Calculated properties

ωB97M-V//ωB97X-D3(BJ) predicts that the gas-phase ligand-exchange reaction YCl3 + AlH(CH3)2 → YHCl2 + Al(CH3)2Cl (remark: not checked against measurements) has a heat of reaction ΔH at 298 K of 55.6 kJ/mol, a reaction Gibbs free energy (T = 100 °C, p = 1 bar) of 50.4 kJ/mol, a reaction Gibbs free energy (T = 200 °C, p = 1 bar) of 48.6 kJ/mol, a reaction Gibbs free energy (T = 300 °C, p = 1 bar) of 46.6 kJ/mol and a reaction Gibbs free energy (T = 400 °C, p = 1 bar) of 44.5 kJ/mol.
ωB97M-V/SMD//B3LYP-D4 with no outer waters gives [Mn(C2H8N2)(OH)(H2O)2]+ in aqueous media (distorted trigonal bipyramidal, sextet, ligand bound by 2 amine N; ligand, in any protonation state: ethylenediamine) a HOMO level of -8.623 eV, an E_LUMO (possibly a diffuse state) of 0.614 eV, a solvation energy from a continuum solvent model of -340.4 kJ/mol and a μ about the COM of 11.18 D.